DFT results

## bare, unpassivated (001) surface of the C54 polymorph of TiSi2, surface Ti atom (bonded to 8 Si, and to O of the adsorbate; level with the adsorbate-free surface's top heavy atom; one of 2 alike) beside intact adsorbed acetic acid, coverage = 0.64/nm2
PBEsol ΔSCF on r²SCAN+rVV10 geometries results
remark: its lab check passed, but had no case like this; the thin slab distorts; the surface is metastable, as it has a lower form; its calibration, in a metal, may not carry over
BE(Ti 2p3/2) relative to the Fermi edge with single-line experimental calibration: 453.87 eV

## clean TiN(100) surface, surface Ti atom (bonded to 5 N, and to O of the adsorbate; level with the adsorbate-free surface's top heavy atom) beside intact adsorbed N2O, coverage = 0.86/nm2
r²SCAN ΔSCF on r²SCAN+rVV10 geometries results
remark: its lab check passed, but had no case like this; its calibration, in a metal, may not carry over; at best metastable, as a reacted form is lower
BE(Ti 2p3/2) relative to the Fermi edge with single-line experimental calibration: 455.13 eV